Compound, Symmetry, System, Theory, Remark, Result
BiSb₃STe₅, Cm, "two-dimensional structure, 2 layers", PBE+D3(BJ), -, mean distance to the nearest neighbour 2.812 Å; height between the outermost atoms 9.742 Å; mean spacing of the layers 6.150 Å
Mg₂ZnO₃(001) slab, Immm, 4.5 Å film, GGA-PBE, -, mean distance to the nearest neighbour 2.095 Å; distance between the film's outermost nuclei 3.012 Å; shortest distance between two atoms 2.055 Å
zinc-blende MgSe, F-43m, "(110) surface, 6.3 Å film", GGA-PBEsol, -, mean distance to the nearest neighbour 2.519 Å; distance between the film's outermost nuclei 4.455 Å; shortest distance between two atoms 2.498 Å
CdSnS₃, R3m, "two-dimensional structure, 3 layers", PBE+D3(BJ), -, mean distance to the nearest neighbour 2.561 Å; height between the outermost atoms 23.18 Å; mean spacing of the layers 8.515 Å
PbSnO₂, P4/nmm, "two-dimensional structure, 2 layers", PBE+D3(BJ), -, mean distance to the nearest neighbour 2.280 Å; height between the outermost atoms 7.499 Å; mean spacing of the layers 5.176 Å
CeFeSi(100) slab, P4/nmm, 4.0 Å film, GGA-PBEsol, -, mean distance to the nearest neighbour 2.175 Å; distance between the film's outermost nuclei 2.209 Å; shortest distance between two atoms 2.131 Å
WSeTe, Imm2, "sheet, 1 layer", rev-vdW-DF2, -, mean distance to the nearest neighbour 2.606 Å; height between the outermost atoms 3.691 Å; lattice constant a 3.424 Å; lattice constant b 5.916 Å
Rh2CoNi2Al5, C2/m, "(100) surface, 11.7 Å film", GGA-PBEsol, -, mean distance to the nearest neighbour 2.425 Å; distance between the film's outermost nuclei 10.39 Å; shortest distance between two atoms 2.314 Å
zirconium(IV) oxide (ZrO₂), P4₂/nmc, "(100) surface, 3.6 Å film", r²SCAN, -, mean distance to the nearest neighbour 1.992 Å; distance between the film's outermost nuclei 1.884 Å; shortest distance between two atoms 1.992 Å
TaMoC2, Imm2, "(100) surface, 7.4 Å film", GGA-PBEsol, -, mean distance to the nearest neighbour 2.110 Å; distance between the film's outermost nuclei 5.781 Å; shortest distance between two atoms 1.994 Å
In₂NSb(11-20) slab, R3m, 3.9 Å film, GGA-PBEsol, -, mean distance to the nearest neighbour 2.254 Å; distance between the film's outermost nuclei 3.295 Å; shortest distance between two atoms 2.071 Å
CoCu(100) slab, C2/m, 4.1 Å film, GGA-PBE, -, mean distance to the nearest neighbour 2.429 Å; distance between the film's outermost nuclei 2.176 Å; shortest distance between two atoms 2.334 Å
arsenopyrite (iron arsenide sulfide), -, "(010) surface, 11.2 Å film", GGA-PBEsol, doubtful, mean distance to the nearest neighbour 2.194 Å; distance between the film's outermost nuclei 9.941 Å; shortest distance between two atoms 2.076 Å
W2Mo, Fmmm, "(010) surface, 4.5 Å film", GGA-PBEsol, -, mean distance to the nearest neighbour 2.572 Å; distance between the film's outermost nuclei 2.044 Å; shortest distance between two atoms 2.559 Å
tellurium(IV) oxide (TeO₂), -, "(001)-cut slab, about 9 Å thick, with Si for the outermost Te", GGA-PBEsol, -, mean distance to the nearest neighbour 1.724 Å; height between the outermost atoms 6.803 Å; distance from a replaced site to the nearest atom of the rest of the film 1.612 Å
chromium monoboride (CrB), -, "(001)-cut slab, about 7 Å thick, with W for the outermost Cr", GGA-PBE, doubtful, mean distance to the nearest neighbour 1.976 Å; height between the outermost atoms 5.987 Å; distance from a replaced site to the nearest atom of the rest of the film 2.197 Å
LaTaN2O, Fmmm, "(110) surface, 8.4 Å film", GGA-PBEsol, -, mean distance to the nearest neighbour 2.061 Å; distance between the film's outermost nuclei 7.454 Å; shortest distance between two atoms 1.872 Å
FeTi2S2Se2, C2/m, "(001) surface, 15.7 Å film", GGA-PBEsol, doubtful, mean distance to the nearest neighbour 2.344 Å; distance between the film's outermost nuclei 15.23 Å; shortest distance between two atoms 2.279 Å
MnP-type palladium monosilicide(010) slab, -, 3.5 Å film, GGA-PBE, -, mean distance to the nearest neighbour 2.349 Å; distance between the film's outermost nuclei 1.423 Å; shortest distance between two atoms 2.349 Å
GaAlPSb, P3m1, "(11-20) surface, 8.3 Å film", GGA-PBE, -, mean distance to the nearest neighbour 2.436 Å; distance between the film's outermost nuclei 7.306 Å; shortest distance between two atoms 2.328 Å
ZrTiSi₂(010) slab, P2₁/m, 5.5 Å film, GGA-PBEsol, -, mean distance to the nearest neighbour 2.487 Å; distance between the film's outermost nuclei 3.892 Å; shortest distance between two atoms 2.372 Å
Sc₄AlInN₆(010) slab, Pmmn, 14.2 Å film, GGA-PBE, -, mean distance to the nearest neighbour 2.118 Å; distance between the film's outermost nuclei 12.54 Å; shortest distance between two atoms 1.946 Å
metallic silver (Ag), -, "(0001)-cut slab, about 14 Å thick, with Ni for the outermost Ag", GGA-PBE, -, mean distance to the nearest neighbour 2.763 Å; height between the outermost atoms 11.35 Å; distance from a replaced site to the nearest atom of the rest of the film 2.676 Å
zinc telluride (ZnTe), -, "(110)-cut slab, about 9 Å thick, with Se for the outermost Te", GGA-PBE, -, mean distance to the nearest neighbour 2.512 Å; height between the outermost atoms 6.445 Å; distance from a replaced site to the nearest atom of the rest of the film 2.459 Å
TaNbC₂(110) slab, P4/mmm, 8.9 Å film, LDA, -, mean distance to the nearest neighbour 2.119 Å; distance between the film's outermost nuclei 6.719 Å; shortest distance between two atoms 2.034 Å
AlCu, -, "(100)-cut slab, about 9 Å thick, with Ni for the outermost Al", GGA-PBEsol, -, mean distance to the nearest neighbour 2.441 Å; height between the outermost atoms 7.225 Å; distance from a replaced site to the nearest atom of the rest of the film 2.384 Å
RuCoNiAl(110) slab, F-43m, 8.1 Å film, GGA-PBEsol, -, mean distance to the nearest neighbour 2.448 Å; distance between the film's outermost nuclei 6.739 Å; shortest distance between two atoms 2.409 Å
HfSnTe₃S, Pm, "two-dimensional structure, 2 layers", PBE+D3(BJ), -, mean distance to the nearest neighbour 2.747 Å; height between the outermost atoms 10.02 Å; mean spacing of the layers 6.490 Å
cadmium monoxide (CdO), F-43m, "(110) surface, 7.2 Å film", GGA-PBEsol, -, mean distance to the nearest neighbour 2.127 Å; distance between the film's outermost nuclei 5.450 Å; shortest distance between two atoms 2.080 Å
zircon-type scandium(III) phosphate(110) slab, -, 9.4 Å film, GGA-PBE, -, mean distance to the nearest neighbour 1.654 Å; distance between the film's outermost nuclei 8.895 Å; shortest distance between two atoms 1.545 Å
2H-SnS2, P-3m1, "sheet, 3 layers", PBE+D3(BJ), -, mean distance to the nearest neighbour 2.580 Å; height between the outermost atoms 14.62 Å; mean spacing of the layers 5.829 Å
Sr2ZnWO6, P21/c, "(010) surface, 11.4 Å film", GGA-PBE, -, mean distance to the nearest neighbour 2.015 Å; distance between the film's outermost nuclei 10.51 Å; shortest distance between two atoms 1.813 Å